First-principles data

[r²SCAN] Cu (space group Fm-3m), Rh-H pair (Rh on Cu's site and interstitial H), 108-site supercell, 1.73 Å apart, sharing 4 host neighbours, H beside 5 Cu: minimum H-Cu distance = 1.86 angstrom